Q: What does HSE06 hybrid DFT give for rhombohedral BaTa2O3(AsO4)2 (space group R-3m)?
A: The calculated VBM–CBM gap is 4.42 eV.

Q: What does r2SCAN+rVV10 give for orthorhombic chromium antimony trisulfide (space group Pnma)?
A: The Vzz(Cr) is 1.24 ×10²¹ V/m², the asymmetry parameter η of the Cr EFG tensor is 0.98, the size of the Cr NMR quadrupolar coupling CQ is 4.50 MHz, the highest nuclear quadrupole resonance frequency of chromium is 2.58 MHz, the Vzz(Sb) is -20.5 ×10²¹ V/m² and the asymmetry parameter η of the Sb EFG tensor is 0.13.